DFT results

WC (space group P-6m2), WC-type structure, in uniaxial strain normal to (10-10), lateral lattice held; DFT-r2SCAN; distance between the W-C neighbours that the load stretches most (at 0% tensile strain) 2.199 Å; distance between the W-C neighbours that the load stretches most (at 1.2% tensile strain) 2.212 Å; distance between the W-C neighbours that the load stretches most (at 3% tensile strain) 2.233 Å; distance between the W-C neighbours that the load stretches most (at 6% tensile strain) 2.270 Å; distance between the W-C neighbours that the load stretches most (at 9% tensile strain) 2.312 Å; distance between the W-C neighbours that the load stretches most (at 12% tensile strain) 2.360 Å